Simulation summary

Formula  Case  Method  Result
homogeneous gas reaction Ta(CH3O)5 + F → Ta(CH3O)4(HCHO) + HF (abstraction by F)  -  ωB97M-V//ωB97X-D3(BJ)  Eckart-barrier tunneling enhancement factor at the highest saddle point at 100 °C 1; Eckart-barrier tunneling enhancement factor at the highest saddle point at 200 °C 1; Eckart-barrier tunneling enhancement factor at the highest saddle point at 300 °C 1; Eckart-barrier tunneling enhancement factor at the highest saddle point at 400 °C 1
oxidative addition of HI to Rh(hfac)(CO)2 in the gas phase, giving RhH(hfac)I(CO)2  hfac: hexafluoroacetylacetonate  ωB97M-V//ωB97X-D3(BJ)  Eckart-barrier tunneling enhancement factor at the highest saddle point at 100 °C 1; Eckart-barrier tunneling enhancement factor at the highest saddle point at 200 °C 1; Eckart-barrier tunneling enhancement factor at the highest saddle point at 300 °C 1; Eckart-barrier tunneling enhancement factor at the highest saddle point at 400 °C 1
gas-phase reaction TaBr4I + HI → TaBr3I2 + HBr  -  ωB97M-V//ωB97X-D3(BJ)  Eckart-barrier tunneling enhancement factor at the highest saddle point at 100 °C 1.2; Eckart-barrier tunneling enhancement factor at the highest saddle point at 200 °C 1.1; Eckart-barrier tunneling enhancement factor at the highest saddle point at 300 °C 1.1; Eckart-barrier tunneling enhancement factor at the highest saddle point at 400 °C 1.1
the gas-phase protolysis Ru(MeCp)2 + HCl → Ru(MeCp)Cl + MeCpH  MeCpH: 1-methylcyclopentadiene  ωB97M-V//ωB97X-D3(BJ)  Eckart-barrier tunneling enhancement factor at the highest saddle point at 100 °C 1; Eckart-barrier tunneling enhancement factor at the highest saddle point at 200 °C 1; Eckart-barrier tunneling enhancement factor at the highest saddle point at 300 °C 1; Eckart-barrier tunneling enhancement factor at the highest saddle point at 400 °C 1
ligand redistribution SnH3Cl(g) + BH3(g) → SnH4(g) + BH2Cl(g)  -  ωB97M-V//ωB97X-D3(BJ)  Eckart-barrier tunneling enhancement factor at the highest saddle point at 100 °C 1; Eckart-barrier tunneling enhancement factor at the highest saddle point at 200 °C 1; Eckart-barrier tunneling enhancement factor at the highest saddle point at 300 °C 1; Eckart-barrier tunneling enhancement factor at the highest saddle point at 400 °C 1
gas-phase reaction GaH(CH3)2 + H2 → GaH2(CH3) + CH4  -  ωB97M-V//ωB97X-D3(BJ)  Eckart-barrier tunneling enhancement factor at the highest saddle point at 100 °C 7.2; Eckart-barrier tunneling enhancement factor at the highest saddle point at 200 °C 2.9; Eckart-barrier tunneling enhancement factor at the highest saddle point at 300 °C 2; Eckart-barrier tunneling enhancement factor at the highest saddle point at 400 °C 1.6
gas-phase Ir(acac)(CO)2 + PH3 → Ir(PH2)(CO)2 + Hacac  Hacac: acetylacetone (enol), acac: acetylacetonate  ωB97M-V//ωB97X-D3(BJ)  Eckart-barrier tunneling enhancement factor at the highest saddle point at 100 °C 1; Eckart-barrier tunneling enhancement factor at the highest saddle point at 200 °C 1; Eckart-barrier tunneling enhancement factor at the highest saddle point at 300 °C 1; Eckart-barrier tunneling enhancement factor at the highest saddle point at 400 °C 1
gas-phase oxidative addition of PH3 to RhCl(CO) to form RhH(PH2)Cl(CO)  -  ωB97M-V//ωB97X-D3(BJ)  quantum tunnelling correction factor at 100 °C from the Eckart model for the singlet pathway's highest transition state 1; quantum tunnelling correction factor at 200 °C from the Eckart model for the singlet pathway's highest transition state 1; quantum tunnelling correction factor at 300 °C from the Eckart model for the singlet pathway's highest transition state 1; quantum tunnelling correction factor at 400 °C from the Eckart model for the singlet pathway's highest transition state 1
addition MoO2Cl2(g) + HBr(g) → MoO(OH)BrCl2(g)  -  ωB97M-V//ωB97X-D3(BJ)  Eckart-barrier tunneling enhancement factor at the highest saddle point at 100 °C 1.9; Eckart-barrier tunneling enhancement factor at the highest saddle point at 200 °C 1.5; Eckart-barrier tunneling enhancement factor at the highest saddle point at 300 °C 1.3; Eckart-barrier tunneling enhancement factor at the highest saddle point at 400 °C 1.2
gas-phase reaction CoCp2 + C6H5OH → Co(OC6H5)Cp + CpH  second reactant: a molecular model of a phenolic hydroxyl; surface modeled: an oxidised carbon mask, or a resist  ωB97M-V//ωB97X-D3(BJ)  Eckart tunneling correction at the highest TS on the quartet (S = 3/2) path, 100 °C 1; Eckart tunneling correction at the highest TS on the quartet (S = 3/2) path, 200 °C 1; Eckart tunneling correction at the highest TS on the quartet (S = 3/2) path, 300 °C 1; Eckart tunneling correction at the highest TS on the quartet (S = 3/2) path, 400 °C 1
formation of atomic Cu and GeH3Cl from CuCl and GeH3 by gas-phase abstraction  -  ωB97M-V//ωB97X-D3(BJ)  Eckart-barrier tunneling enhancement factor at the highest saddle point at 100 °C 1; Eckart-barrier tunneling enhancement factor at the highest saddle point at 200 °C 1; Eckart-barrier tunneling enhancement factor at the highest saddle point at 300 °C 1; Eckart-barrier tunneling enhancement factor at the highest saddle point at 400 °C 1
gas-phase abstraction MoO2(acac)2 + CH3 → MoO2(CH3C(O)CHC(CH2)O)(acac) + CH4  acac: acetylacetonate  ωB97M-V//ωB97X-D3(BJ)  Eckart-barrier tunneling enhancement factor at the highest saddle point at 100 °C 7.1; Eckart-barrier tunneling enhancement factor at the highest saddle point at 200 °C 3.2; Eckart-barrier tunneling enhancement factor at the highest saddle point at 300 °C 2.2; Eckart-barrier tunneling enhancement factor at the highest saddle point at 400 °C 1.8